Calculated properties

According to GGA-PBEsol, aluminum interstitial migration in CaF2 [Fm-3m, No. 225] (path: the lowest for long-range travel, charge +1) (remark: a rival form or path lies close; not checked against measurements) has a ΔVm (> 0 if the migration barrier rises under compression) of 3.5 Å3, a lowest slope of migration energy vs. tensile biaxial strain in the (001) plane among hop orientations of -42 meV/%, a biaxial strain sensitivity of the activation energy for migration, (001) plane, tension positive, signed maximum over orientations of -20 meV/%, a min. dE_m/dε over orientations (uniaxial stress ∥ [110], tensile ε > 0) of -87 meV/% and a maximum strain derivative of the migration barrier over orientations, uniaxial stress along [110] (tensile strain positive) of 66 meV/%.
At the r²SCAN+rVV10 level, the etch step HCl(g) → Cl (on 1 Si) + H (on 1 N) (HCl splitting its H-Cl bond, starting over Si and N) on bare β-Si3N4(10-10) slab (1.32 nm² cell) shows a vibrational zero-point correction to the product energy with respect to the infinitely separated reactants of 0.16 eV.